Simulation summary

According to PBEsol ΔSCF on r2SCAN+rVV10 geometries, a C atom (bonded to H and 2 C, and to Si of the surface; one of 2 alike) of intact adsorbed phenol on clean (100) surface of silicon with p(2×2) ordering of buckled dimers (adsorbate coverage of 0.85 per nm²) has a core-level C 1s binding energy (from the vacuum level of the adsorbate-free surface, calibrated to one measured line) of 289.44 eV.
According to rev-vdW-DF2, a parallel bilayer of MoSi2N4 in AbBcBbA BcCaCcB stacking (under a vertical pressure of 4 GPa, sites lettered from the bottom, anions in capitals) (remark: not checked against measurements) has a valence band maximum relative to the vacuum above of -5.214 eV and a conduction band minimum relative to the vacuum above of -3.796 eV.
At the rev-vdW-DF2 level, the reaction CpH* → cyclo[CCH2CHCHCH]* + H* on Hf/N-terminated HfN(100) (remark: this method missed its lab check) shows an activation barrier from the adsorbed reactant of 1.67 eV and an energy of the transition state relative to the gas-phase reactant of -0.06 eV.
According to DFT-HSE06, a Cu–N defect pair (Cuᵢ–N_O) in baddeleyite-type HfO₂ (charge +1, spin 1/2, on the O site with 3 Hf at a mean 2.08 Å, about C1 symmetry, nucleus: O with 1 Cu at 1.94 Å and 3 Hf at 2.13 to 2.19 Å, 1.94 Å from the atom with the most spin) has an isotropic ¹⁷O hyperfine coupling a of -24.5 MHz, an axial ¹⁷O hyperfine coupling b (A∥ = a + 2b) of -11.5 MHz, a quadrupole coupling eQVzz/h of ¹⁷O of -2.89 MHz, a field-gradient asymmetry η of 0.50, a net spin on the atom (in its Voronoi cell) of 0.060 electrons and a net s spin on the atom (in its PAW sphere) of 0.003 electrons.
According to HSE06 ΔSCF on r2SCAN+rVV10 geometries, a C atom (in C4H10AlO; bonded to 3 H and Al) of reacted AlMe2(OiPr) (split into C4H10AlClO (with Cl from the slab, with no bond to the surface) and CH3 (on Ge)) on (2×1)-reconstructed Si₀.₅Ge₀.₅(100) with each dimer atom capped by a single Cl (adsorbate coverage of 0.82 per nm²) (remark: its lab check passed, but had no case like this; one random arrangement of the alloy; other products may be lower) has a core-level C 1s binding energy (from the vacuum level of the adsorbate-free surface, calibrated to one measured line) of 289.15 eV.
According to ωB97M-V//ωB97X-D3(BJ), the gas-phase dissociation V(NMe2)3⁺ → V(NMe2)2 + NMe2⁺ (rearranged) (remark: not checked against measurements) has a dissociation energy at 0 K of 2.74 eV.
According to DFT-PBEsol, the band of the symmetric Hf-O stretch of O bonded to C and Hf (mixed with the O-C stretch of CH3 bonded to O; one mode per cell) at the reacting site after the step O-Hf(OMe)3* + H2O → O-Hf(OH)(OMe)2* + MeOH (earlier: Hf(OMe)4 monomer binds at O-H and loses OMe as MeOH) on OH-terminated α-cristobalite SiO₂(101) with 4.9 single Si-OH groups per nm² (1.6 nm² per periodic cell) (remark: not checked against measurements; the product may have lower forms; less sure, as it couples to atoms that were held; rough, from few k-points) has an infrared intensity (per cell, summed over both in-plane directions) of 50 km/mol.
According to DD-r2SCAN + one-dimensional multiphonon theory with HSE06 coupling, a H–As defect pair (Hᵢ–As_Si) in 4H-SiC in P6₃mc (quasi-cubic (k) Si site, total magnetic moment 1 μB for q = +1 and 0 μB for q = 0, metastable configuration for q = +1) (remark: one charge is never the lowest (negative U); other routes probably dominate; such values missed their lab check badly, and real capture can be far faster) has a direct multiphonon capture cross-section at 300 K (electron capture at charge +1) of 9.7e-24 cm².